Calculated properties

Q: What does HSE06 give for NaIn2TiCl6 (R-3, No. 148)?
A: The largest spin moment on one atom is 0.892 μB.

Q: What does HSE06 give for LiSmS2 (Fd-3m, No. 227)?
A: The largest spin moment on one atom is 5.025 μB.

Q: What does mTASK give for CdCr2TiO6 (R3, No. 146)?
A: The largest spin moment on one atom is 3.107 μB.

Task: estimate the PBEsol result for nickel niobate (Cmmm, No. 65) (remark: not the ground state).
Answer: largest spin moment on one atom 1.479 μB

Q: What does PBEsol+SOC give for Sc3FeO6 (R-3, No. 148) (remark: not the ground state)?
A: The largest spin moment on one atom is 3.930 μB and the largest orbital moment on one atom, in size is 0.193 μB.

Q: What does LDA+U give for Sr2CoN2O8 (C2/m, No. 12) (at 2 GPa)?
A: The largest spin moment on one atom is 2.550 μB.

Task: estimate the HSE06 result for MnRh2SeO8 (P2/m).
Answer: largest spin moment on one atom 2.874 μB

Q: What does HSE06 give for Cs2CrClBr5 (I4mm, No. 107) (+2.4% (001) biaxial strain, out-of-plane dimension fixed)?
A: The largest spin moment on one atom is 3.036 μB.

Q: What does PBEsol+SOC give for ordered GdTa0.5Nb0.5O4 (P2, No. 3)?
A: The largest spin moment on one atom is 6.742 μB and the largest orbital moment on one atom, in size is 0.015 μB.

Task: estimate the r2SCAN result for CrRuIrGa (R3m, No. 160) (under uniaxial strain of -1% in the [1-100] direction) (remark: doubtful: the result may have an error that comes from the set-up or the analysis).
Answer: largest spin moment on one atom 2.399 μB

Q: What does LDA+U+SOC give for CmCl3 (P6_3/m, No. 176) (shear strain of +1.2% between the [11-20] and [1-100] directions)?
A: The largest spin moment on one atom is 6.418 μB and the largest orbital moment on one atom, in size is 0.112 μB.

Q: What does PBEsol give for Cd4MnS4Se (I-4, No. 82) (alternating spin-up and spin-down (001) planes)?
A: The largest spin moment on one atom is 4.057 μB and the energy relative to the ferromagnetic start is -6.07 meV per Mn atom.

Q: What does r2SCAN give for WNi7 (Fm-3m) (remark: doubtful)?
A: The largest spin moment on one atom is 0.874 μB.

Q: What does LDA give for Mn6Te5S (R3, No. 146)?
A: The largest spin moment on one atom is 4.234 μB.

Q: What does TM give for Ga2CrTeO8 (Cmmm, No. 65) ((001) in-plane biaxial strain of +1.2%)?
A: The largest spin moment on one atom is 1.974 μB, the energy relative to the unstrained cell is 3.042 meV/atom and the mean in-plane stress, positive in tension is 4.226 GPa.

Task: estimate the LDA+U result for CdCrSi4O10 (P4/ncc) (on the lattice of MgCrSi4O10).
Answer: largest spin moment on one atom 3.637 μB